Calculated properties

## Ga dangling bond (backed by three N) after O addition, near the interface of SiO2 on the polar faces of Al0.25Ga0.75N, 0.6 Å deep in Al0.25Ga0.75N, measured from interface 1, its cation face (0001) adjoining SiO2
r²SCAN results
remark: one site in one model; the site was built around H, so may be tight; a lower structure may be missing; the passivant doesn't stay bonded at the defect; the defect moves or rebonds away from this site; not checked against measurements
binding energy (positive if bound) relative to a free O atom (charge +1 before and after): 2.76 eV
binding energy (positive if bound) relative to a free O atom (Fermi level at the VBM of Al0.25Ga0.75N): 2.76 eV

## As dangling bond (backed by one As, one Ga and one In) with added O near the interface of Al2O3 on As-terminated In0.5Ga0.5As(001), d = 0.9 Å into In0.5Ga0.5As, interface 1: upper As-term. In0.5Ga0.5As(001)/Al2O3
r²SCAN results
remark: one site in one model; the site was built around H, so may be tight; a lower structure may be missing; the passivant also bonds to other atoms; not checked against measurements
binding energy (positive if bound) relative to a free O atom (charge -1 before and after): 5.75 eV
binding energy (positive if bound) relative to a free O atom (Fermi level at the VBM of In0.5Ga0.5As): 5.75 eV
binding energy (positive if bound) relative to a free O atom (Fermi level at mid-gap of In0.5Ga0.5As): 5.75 eV
binding energy (positive if bound) relative to a free O atom (Fermi level at the CBM of In0.5Ga0.5As): 5.75 eV